Compound; Symmetry; Case; Theory; Remark; Result
Ti2FeIr2PdGa2; P-4m2, tetragonal; -; HISS; -; electronic DOS in a window of about ±0.4 eV centered on the Fermi energy 0.199 states/eV per atom
Bi2Te3-type diindium tritelluride; -; substitutional Si impurity at the In site, substituted fraction x = 1/14; LDA; -; electronic DOS in a window of about ±0.4 eV centered on the Fermi energy 0.399 states/eV per atom
Au3Ag7In2; P3m1, trigonal; neutral In-site vacancy (next to 3 Ag, 3 Au and 6 In), 48 atoms per supercell; r²SCAN+rVV10; -; electronic DOS in a window of about ±0.4 eV centered on the Fermi energy 0.281 states/eV per atom
SrPtGa6; P4/mmm, tetragonal; neutral interstitial H, 32 atoms per supercell; r²SCAN+D3(BJ)+SOC; -; electronic DOS in a window of about ±0.4 eV centered on the Fermi energy 0.263 states/eV per atom
PtAl4Si; R-3m, rhombohedral; neutral Al antisite on the Si site, 24 atoms per supercell; HISS; doubtful; electronic DOS in a window of about ±0.4 eV centered on the Fermi energy 0.275 states/eV per atom
RaCoTeO6; P312, trigonal; -; r2SCAN; -; "electronic DOS in a window of about ±0.4 eV centered on the Fermi energy 0.317 states/eV per atom; spin polarization around the Fermi energy -97.85 %; maximum site-projected spin moment 0.715 μ_B"
K3ScTa2O9; P-3m1, trigonal; substitutional Zr impurity at the Ta site, substituted fraction x = 1/6; r²SCAN+SOC; -; electronic DOS in a window of about ±0.4 eV centered on the Fermi energy 0.627 states/eV per atom
La2Rh2Au; Cmmm; neutral La vacancy, 25-atom cell; r2SCAN; -; electronic DOS in a window of about ±0.4 eV centered on the Fermi energy 0.517 states/eV per atom
Zr3VN; C2/m, monoclinic; -; LDA; -; electronic DOS in a window of about ±0.4 eV centered on the Fermi energy 0.882 states/eV per atom
PdTeSe; P21/m, monoclinic; neutral Se-site vacancy, 48 atoms per supercell; HSE03; -; electronic DOS in a window of about ±0.4 eV centered on the Fermi energy 0.367 states/eV per atom
CoPdPt2Se6; R-3; -; rVV10; -; electronic DOS in a window of about ±0.4 eV centered on the Fermi energy 0.452 states/eV per atom
MoSn3S4Te4; Cm, monoclinic; neutral Mo antisite on the Te site (3-fold site), 24 atoms per supercell; PBEsol; -; electronic DOS in a window of about ±0.4 eV centered on the Fermi energy 0.436 states/eV per atom
Y6RuGa2; P31m, trigonal; neutral Ru antisite on the Y site (12-fold site), 27 atoms per supercell; r2SCAN; doubtful: the average over energy may be far from the value at the Fermi level itself, and can even change the other way; electronic DOS in a window of about ±0.4 eV centered on the Fermi energy 0.851 states/eV per atom
MnPdCu4; F-43m, cubic; neutral Cu-site vacancy, 24 atoms per supercell; HSE06; -; "electronic DOS in a window of about ±0.4 eV centered on the Fermi energy 0.275 states/eV per atom; spin polarization around the Fermi energy -9.83 %; net μ_spin per cell 18.57 μ_B; maximum site-projected spin moment 4.541 μ_B"
Pt2CuGa; I4/mmm; neutral Cu vacancy, 32-atom cell; r2SCAN; -; electronic DOS in a window of about ±0.4 eV centered on the Fermi energy 0.264 states/eV per atom
Zr3PtN; Cmcm; -; r2SCAN; -; electronic DOS in a window of about ±0.4 eV centered on the Fermi energy 0.531 states/eV per atom
W3SnS4Se4; Pm, monoclinic; substitutional As impurity at the S site (site 1 of 4), substituted fraction x = 1/8; GFN1-xTB (tight binding); -; electronic DOS in a window of about ±0.4 eV centered on the Fermi energy 0.456 states/eV per atom
Mn2CrGeS6; R3, rhombohedral; -; PBEsol; -; "electronic DOS in a window of about ±0.4 eV centered on the Fermi energy 0.550 states/eV per atom; spin polarization around the Fermi energy -63.62 %; maximum site-projected spin moment 2.403 μ_B"
CaLaAgSi3; Fmmm, orthorhombic; substitutional Al impurity at the Si site (site 1 of 2), substituted fraction x = 1/12; AM05; -; electronic DOS in a window of about ±0.4 eV centered on the Fermi energy 0.365 states/eV per atom
6R-tantalum(IV) selenide; -; substitutional Br impurity at the Se site (site 1 of 4), substituted fraction x = 1/16; rVV10; -; electronic DOS in a window of about ±0.4 eV centered on the Fermi energy 0.618 states/eV per atom
W2Co2NiRh; C2; -; PBEsol; -; electronic DOS in a window of about ±0.4 eV centered on the Fermi energy 1.093 states/eV per atom
Y3Ni2AuIn3; P31m, trigonal; substitutional La impurity at the Y site, substituted fraction x = 1/9; HSE06; -; electronic DOS in a window of about ±0.4 eV centered on the Fermi energy 0.458 states/eV per atom
LaIr; P63/mmc, hexagonal; substitutional Ba impurity at the La site, substituted fraction x = 1/16; r2SCAN; -; electronic DOS in a window of about ±0.4 eV centered on the Fermi energy 0.419 states/eV per atom
Y3Ni8Ag; R3m, rhombohedral; substitutional Sr impurity at the Y site (next to 12 Ni and 4 Y), substituted fraction x = 1/9; PBEsol; -; electronic DOS in a window of about ±0.4 eV centered on the Fermi energy 0.844 states/eV per atom
Zr3N2; R3m, rhombohedral; -; r2SCAN; -; electronic DOS in a window of about ±0.4 eV centered on the Fermi energy 0.628 states/eV per atom
Hf3Ti3C2N4; P3m1, trigonal; -; TM; -; electronic DOS in a window of about ±0.4 eV centered on the Fermi energy 0.318 states/eV per atom
Mg7Al; I4/mmm, tetragonal; neutral native Mg interstitial, 40 atoms per supercell; r2SCAN; -; electronic DOS in a window of about ±0.4 eV centered on the Fermi energy 0.388 states/eV per atom
LaPd3RhHg; R3m, rhombohedral; -; BEEF-vdW; -; "electronic DOS in a window of about ±0.4 eV centered on the Fermi energy 0.818 states/eV per atom; mixing energy relative to LaPd4Hg and LaRh4Hg in the F-43m structure 30.42 meV/atom"
NbWIr2; Pmmm, orthorhombic; -; HSE06; -; electronic DOS in a window of about ±0.4 eV centered on the Fermi energy 0.543 states/eV per atom
Ta2MoVS8; Pmm2; neutral H interstitial, 24-atom cell; r2SCAN; -; "electronic DOS in a window of about ±0.4 eV centered on the Fermi energy 0.354 states/eV per atom; spin polarization around the Fermi energy -9.41 %; net μ_spin per cell 2.891 μ_B; maximum site-projected spin moment 0.908 μ_B"
Y3AgIn3Ge2; P31m; -; r²SCAN+rVV10; -; electronic DOS in a window of about ±0.4 eV centered on the Fermi energy 0.419 states/eV per atom
Ca6Zn5Sn; Immm, orthorhombic; neutral Ca-site vacancy (next to 6 Ca, 2 Sn and 6 Zn), 24 atoms per supercell; r²SCAN+D3(BJ)-ATM; -; electronic DOS in a window of about ±0.4 eV centered on the Fermi energy 0.551 states/eV per atom